Computed values

When tetragonal LaYCu2O2Te2 (#99) is calculated with HSE06 hybrid DFT, the formation energy is -2.0 eV/atom.

When tetragonal NiAl4Ga (#123) is calculated with HSE06 hybrid DFT, the formation energy is -0.3 eV/atom.

We ran DFT-LDA on trigonal NbPt3S8 (#164) (remark: doubtful: it relaxed to a cell whose proportions differ from the given one's by over 8%) and found that its formation energy is -0.6 eV/atom.

We ran rVV10 on trigonal Zr2SnPtS8 (#156) and found that its formation energy is -1.1 eV/atom.

When orthorhombic LiAuS (#63) is calculated with DFT (PBEsol), the formation energy is -0.6 eV/atom.

Experimentally, AgGaS2 (I-42d) has a formation enthalpy of -302.8 kJ/mol (298 K, EMF). We ran DFT (PBEsol) on tetragonal silver gallium sulfide and found that its formation energy is -0.5 eV/atom.

We ran DFT-LDA on cubic Zr6GaSi (#200) and found that its formation energy is -0.4 eV/atom.

When rhombohedral ordered SnS0.2Se0.6Te0.2 (#160) is calculated with vdW-DF-C09 (remark: doubtful: it includes the strain energy of another functional's geometry), the formation energy is -0.5 eV/atom.

When tetragonal Y2Sc2O (#123) is calculated with r2SCAN meta-GGA, the formation energy is -1.2 eV/atom.

When monoclinic VNi (#10) is calculated with DFT (PBEsol), the formation energy is -0.2 eV/atom.

We ran optB86b-vdW on Sr2Bi2O2S3 (C2/m) (remark: doubtful: it includes the strain energy of another functional's geometry) and found that its formation energy is -1.7 eV/atom.

We ran vdW-DF3-opt2 on As3PTe6 (Pm) (remark: doubtful: it includes the strain energy of another functional's geometry) and found that its formation energy is 0.0 eV/atom.

We ran r²SCAN+SOC on tetragonal V3Ta2MoC6 (#99) and found that its formation energy is -0.5 eV/atom.

We ran DFT (PBEsol) on trigonal Al3N2P (#157) and found that its formation energy is -0.9 eV/atom.

When monoclinic CsKPdICl3 (#6) is calculated with SevenNet-l3i5 (machine-learned potential), the formation energy is -1.4 eV/atom.

When Al2Ga2SbAs3 (Pmm2) is calculated with HSE06 hybrid DFT, the formation energy is -0.4 eV/atom.